formula; system; theory; remark; ⁶⁷Zn NQCC (C_Q) [MHz]; EFG asymmetry parameter η
underdense amorphous InGaZnO₄ of density 5.53 g/cm³; "Zn atom (bonded to 4 O; 3.76 Å from the defect) at an O vacancy (charge 0; the missing O was bonded to 3 In and 1 Zn; nearest metals In at 1.7 Å, Zn at 2.0 Å, In at 2.5 Å, In at 2.9 Å and In at 2.9 Å)"; r2SCAN meta-GGA; "such values missed their lab check; a learned potential made the glass; the sign means little, as η is near 1"; 23.8; 0.94